Simulation summary

Q: What does PBEsol+SOC give for the (10-10) face of CoAuS2 [R-3m] (slab thickness = 3.8 Å)?
A: The magnetization M is 0.0 Bohr magnetons per atom.

Task: estimate the r2SCAN result for Cu6Ag2RhNi3 [I4mm].
Answer: magnetization M 0.2 Bohr magnetons per atom